First-principles data

Task: estimate the HSE06-D3(BJ)//r²SCAN+rVV10 result for the reaction GeH4(g) + H* → GeH3* + H2(g) (exchange with a surface group; the molecule's Ge atom gives one of its own H atoms to the leaving group, and takes the surface's) at a surface Ge atom next to Si on H-covered Si(001)-2×1 (2.36 nm² cell) (remark: not checked against measurements).
Answer: surface reaction barrier from the adsorbed reactant, E_act 2.16 eV, relative energy of the transition state (zero = separated reactants) 1.86 eV, Eb,rev referenced to the adsorbed products 2.43 eV and effective energy barrier including the desorption step (largest climb from any state to any later state) 2.16 eV

Task: estimate the r²SCAN+rVV10 result for the reaction MoOCl4 → MoOCl2* + Cl* + Cl* (in which further bonds part too, opening one of the surface's Si-O bonds) on dried amorphous SiO2 with 1.4 × 10¹⁴ free OH/cm² and strained, exposed surface Si (1.45 nm² cell) (remark: this method missed its lab check on barriers; a lower path may exist; one patch of a glass that a learned potential made; the slab has a lower form).
Answer: ETS − EIS, with the adsorbed state as initial state (IS) 0.02 eV and ΔETS (vs. separated reactants) -0.85 eV

Q: What does HSE06-D3(BJ)//r²SCAN+rVV10 with a ωB97M-V cluster correction give for the etch step (*Si)(*SiF)SiF2 + HF(g) → (*SiF)SiF3 + *SiH (HF breaking the Si-Si back bond; once the site has reacted with 1 F2) on Si(110) surface with each topmost Si atom bonded to one F atom (1.25 nm² cell) (remark: r2SCAN+rVV10 missed its lab check on barriers)?
A: The E(TS) − E(adsorbed reactants) is 1.34 eV, the transition state energy ETS referenced to the free reactants is 1.07 eV and the backward barrier is 3.11 eV.

Q: What does ωB97M-V//r²SCAN+rVV10 give for the reaction N-H* + Ru(cymene)(chd) → N-Ru(chd)(cymene·H)* (Ru(cymene)(chd) = (1,3-cyclohexadiene)(p-cymene)ruthenium) on a-Si3N4 with an areal density of 4.3 per nm² for NH2 and 4.3 per nm² for NH (1.16 nm² cell) (remark: r2SCAN+rVV10 missed its lab check on barriers; a lower path may exist; crowded by its periodic images; its edge-sharing tetrahedra may be unusually reactive; one patch of a glass that a learned potential made; the saddle may be that of another motion; the slab has a lower form)?
A: The ETS − EIS, with the adsorbed state as initial state (IS) is 2.03 eV and the ΔETS (vs. separated reactants) is 0.85 eV.

Q: What does r²SCAN+rVV10 give for the reaction C2H5O* + H2O → EtOH + OH* at a full inhibitor layer of ethanol (bound by EtOH → C2H5O* + ½ H2; 6.7 per nm²) on clean W(110) (1.48 nm² cell) (remark: this method missed its lab check on layers' densities and losses; includes a rearrangement of the surface)?
A: The ETS − EIS, with the adsorbed state as initial state (IS) is 0.00 eV.

Q: What does RPBE//r²SCAN+rVV10 give for the ligand transfer F* + BBr3 → Br* + BFBr2, which hands Br to a top Al atom (originally bonded to 3 O and 3 F) on fluorinated α-Al2O3(0001), with 15.3 F per nm² (1.37 nm² cell) (remark: r2SCAN+rVV10 missed its lab check on barriers; a surface atom is also pulled from its site)?
A: The forward activation barrier starting from the adsorbed reactant is 2.80 eV, the apparent activation barrier relative to the separated reactants is 2.99 eV, the reverse barrier height referenced to the adsorbed products is 1.33 eV and the overall activation barrier including product desorption (maximum energy increase from any state to a subsequent one) is 2.99 eV.